Y7WSi8O28 (P1)
functional: r²SCAN
cell volume per atom: 12.7 Å3/atom

half-Heusler TiPtGe
functional: r2SCAN+rVV10
density ρ: 10.05 g/cm³
energy relative to competing phases: -211 meV per atom
cohesive energy of the solid: 5.99 eV atom⁻¹

Y3Au (Pnma)
functional: r²SCAN
theoretical E_gap: 0.00 eV

orthorhombic La2(CN2)NCl (Cmmm, no. 65)
functional: r2SCAN+rVV10
compression modulus: 81 GPa

tetragonal Ag8Mg16Ga7SbTe32 (I-42m, no. 121)
functional: HSEsol
ΔEf: -0.65 eV atom⁻¹

cubic MgHfCo4 (F-43m, no. 216)
functional: r²SCAN
density ρ: 9.12 g/cm³
energy relative to competing phases: 10 meV per atom
cohesive energy of the solid: 4.66 eV atom⁻¹
electronic DOS g(EF): 1.20 per eV per atom

tetragonal Ba2SbH (P4/nmm, no. 129)
functional: r2SCAN+rVV10
compression modulus: 33 GPa

monoclinic Mg2Si2As3P (C2, no. 5)
functional: r²SCAN
ΔEf: -0.45 eV atom⁻¹

rhombohedral CdGaSbTe (R3m, no. 160), start: HSE06
functional: G0W0 from HSE06
minimum direct energy gap Eg from HSE06-based G₀W₀: 0.92 eV
G0W0 offset of the lowest direct gap above the band gap (HSE06 starting point): 0.00 eV

AlCl3 (C2/m)
functional: r2SCAN+rVV10
rigidity modulus: 14 GPa
E: 36 GPa

hexagonal CeRh3B2 (P6/mmm, no. 191), (30-31) facet
functional: r²SCAN
work function φ: 3.86 eV

rhombohedral Sc4Sb3Se (R-3m, no. 166)
functional: r²SCAN
cell volume per atom: 24.1 Å3/atom

Cu2ZnSnSe2S2 (Fmm2), interstitial O
functional: r2SCAN, against HSE06's band edges
defect acceptor level above the valence band edge: 0.50 eV
deepest defect energy level (above the VBM or below the CBM, whichever is closer): 0.34 eV

monoclinic Fe3Pd8 (C2/m, no. 12)
functional: r²SCAN
maximum local moment m_max: 3.53 μB
saturation magnetisation μ_0M_s: 0.90 T
absolute DOS spin polarization at EF: 50 %
ferromagnetic stabilization energy relative to the lowest competing magnetic order: 39 meV per magnetic atom

monoclinic Zn2Si2As3P (C2, no. 5)
functional: r2SCAN+rVV10
compression modulus: 83 GPa

orthorhombic SrAg (Pnma, no. 62), (101) facet
functional: r²SCAN
work function φ: 2.64 eV

triclinic Y16PdAl15O48 (P-1, no. 2)
functional: PBEsol
density ρ: 5.47 g/cm³
energy relative to competing phases: 20 meV per atom

orthorhombic BaNiSi2 (Cmcm, no. 63)
functional: r²SCAN
ΔEf: -0.57 eV atom⁻¹

tetragonal KLiS (P4/nmm, no. 129)
functional: TDDFT on the F centre (PBE0, in an embedded cluster)
band-averaged optical absorption energy of the F centre calculated with TD-DFT: 2.80 eV
TDDFT transition energy of the lowest F-center sub-band: 2.619 eV
TD-DFT splitting of the F-centre absorption band: 0.27 eV

monoclinic LaY3S6 (P21/m, no. 11), (20-1) facet
functional: r²SCAN
E_surf: 0.68 J/m²

monoclinic Pd3Te4 (C2/m, no. 12)
functional: r²SCAN
ΔEf: -0.34 eV atom⁻¹

CsCl-type ThBi, (221) facet
functional: r²SCAN
E_surf: 0.77 J/m²

hexagonal SrCuBi (P63/mmc, no. 194), (10-12) facet
functional: RPBE
RPBE E_ads(O2, molecular): -2.59 eV

rhombohedral Hg5Te4S (R3m, no. 160)
functional: r2SCAN+rVV10
compression modulus: 45 GPa